Computed values

Formula	Functional	Remark	E_th (thermochemical, 0 K) [eV]
O⁻ formation from gaseous VO(OH) by electron-induced ion-pair dissociation, leaving V(OH)⁺	B2GP-PLYP-D3(BJ)//ωB97X-D3(BJ)	not checked against measurements	12.00